Sr2Sc2Se5 (space group Ima2) by GW (G₀W₀@r2SCAN) → calculated smallest direct gap 2.797 eV
tetragonal ordered InP0.875Sb0.125 (space group P-4m2) by DFT-r2SCAN → bulk modulus 64 GPa
MgCd2Cl6 (space group C2/m), on the lattice of MgZn2Cl6 by revM11 → calculated smallest direct gap 11.01 eV
rhombohedral InGa6N4As3 (space group R3m), biaxially strained by -1% in the (0001) plane by DFT-r2SCAN → density of states within about 0.4 eV of the Fermi level 0.095 states/eV per atom, energy relative to the unstrained cell 2.318 meV/atom, mean in-plane stress, positive in tension -2.200 GPa
CeRhIn (space group P-62m), -1.5% biaxial strain in the (0001) plane by DFT-PBEsol → volume 21.0 Å³ per atom
trigonal BaMnOsO6 (space group P312), -4.5% biaxial (0001) strain at constant perpendicular cell length by DFT-PBEsol → largest spin moment on one atom 2.355 μB
orthorhombic HfS3 (space group Cmcm) by r2SCAN+D3(BJ) → lattice constant a 5.085 Å, lattice constant b 18.13 Å, lattice constant c 3.585 Å, density 5.522 g/cm³, mean distance to the nearest neighbour 2.323 Å; vs lab value: HfS3 (P21/m): density 5.7 g/cm³
monoclinic ordered In0.75Ga0.25P0.25As0.75 (space group Cm), biaxially strained by +1% in the (001) plane by DFT-r2SCAN → energy relative to the unstrained cell 1.764 meV/atom, mean in-plane stress, positive in tension 1.075 GPa
GeSi6C (space group Amm2) by DFT-r2SCAN → lattice constant a 3.667 Å, lattice constant b 7.397 Å, lattice constant c 10.43 Å, density 2.972 g/cm³, mean distance to the nearest neighbour 2.147 Å
orthorhombic Zn2AlNSe2 (space group Cmc21) by DFT-r2SCAN → electron effective mass 0.18 electron masses
tetragonal Pt5NiCu4 (space group P4/mmm) by EAM (force field) → bulk modulus 198 GPa
tetragonal ScAgGe2 (space group P4/nmm) by PET-MAD-S 1.6 (machine-learned potential) → elastic constant C44 48.19 GPa, Poisson's ratio (Hill average) 0.288, longitudinal speed of sound in a polycrystal 4.641 km/s, transverse speed of sound in a polycrystal 2.533 km/s, elastic Debye temperature 320.5 K